At the LDA level, a 2D sheet of PbZrBr₆ (+3% equibiaxial in-plane strain) shows an energy relative to the unstrained cell of 4.557 meV/atom and a mean in-plane stress, positive in tension of 0.445 N/m. According to PBE+D3(BJ), TaW₃Se₅Te₃ [Pm, no. 6] (-0.75% uniaxial strain parallel to [100]) has an energy relative to the unstrained cell of 0.638 meV/atom and a uniaxial stress, positive in tension of -1.209 GPa. At the PBE level, rocksalt zinc monoxide ((110) biaxial strain, ε∥ = -3%, ε⊥ = 0) shows an energy relative to the unstrained cell of 24.21 meV/atom and a mean in-plane stress, positive in tension of -13.19 GPa. According to PBEsol, MgZnO₂ [Pmc2₁, no. 26] (uniaxial ε_[100] = +2%, ε⊥ = 0) has an energy relative to the unstrained cell of 2.900 meV/atom and a uniaxial stress, positive in tension of 3.885 GPa. According to SevenNet-0 (machine-learned potential), Fe₂Co₃Cu₃ [P4mm, no. 99] ((001) biaxial strain, ε∥ = +3.6%, ε⊥ = 0) has an energy relative to the unstrained cell of 26.35 meV/atom and a mean in-plane stress, positive in tension of 8.769 GPa. At the PET-MAD-S 1.6 (machine-learned potential) level, TaNbRu₆ [P4/mmm, no. 123] (+1.6% (001) biaxial strain) shows an energy relative to the unstrained cell of 4.319 meV/atom and a mean in-plane stress, positive in tension of 2.985 GPa. According to r2SCAN, LuPtSn [P-62m, no. 189] (+3% (0001) biaxial strain) (remark: doubtful) has an energy relative to the unstrained cell of 14.39 meV/atom. According to r2SCAN, tin monocarbide (SnC) [P6₃mc, no. 186] (+2% (0001) biaxial strain) (remark: doubtful) has an energy relative to the unstrained cell of 12.71 meV/atom. At the PBEsol level, alpha-quartz silicon(IV) oxide [P3₂21, no. 154] (-1.2% uniaxial strain parallel to [0001]) shows an energy relative to the unstrained cell of 0.671 meV/atom and a uniaxial stress, positive in tension of -1.108 GPa. At the revPBE+D3(BJ) level, InGa₃Se₄ [P3m1, no. 156] (+1.2% uniaxial strain parallel to [11-20]) shows an energy relative to the unstrained cell of 0.894 meV/atom and a uniaxial stress, positive in tension of 0.837 GPa. At the PET-OMAD-S (machine-learned potential) level, Ca₅CdO₆ [Cm, no. 8] (uniaxial ε_[100] = +1.5%, ε⊥ = 0) shows an energy relative to the unstrained cell of 1.876 meV/atom and a uniaxial stress, positive in tension of 2.487 GPa. According to PET-MAD-S 1.6 (machine-learned potential), 4H-germanium (-3% (10-10) biaxial strain) has an energy relative to the unstrained cell of 17.01 meV/atom and a mean in-plane stress, positive in tension of -4.247 GPa. According to LDA, ZrMoS₄ [P-6m2, no. 187] (-1.6% (0001) biaxial strain) has an energy relative to the unstrained cell of 7.770 meV/atom and a mean in-plane stress, positive in tension of -4.069 GPa. According to PW91, In₃Ga₅N₈ [Pm, no. 6] (+1.5% (001) biaxial strain) has an energy relative to the unstrained cell of 5.078 meV/atom and a mean in-plane stress, positive in tension of 3.955 GPa. At the PBE level, Zn₇S₄Se₃ [R3m, no. 160] ((0001) biaxial strain, ε∥ = +1.5%, ε⊥ = 0) shows an energy relative to the unstrained cell of 4.429 meV/atom and a mean in-plane stress, positive in tension of 2.116 GPa. At the BLYP+D3 level, Mg₂Cd₂Zn₃O₇ [R3m, no. 160] (-1.2% (0001) biaxial strain) shows an energy relative to the unstrained cell of 2.277 meV/atom and a mean in-plane stress, positive in tension of -2.081 GPa.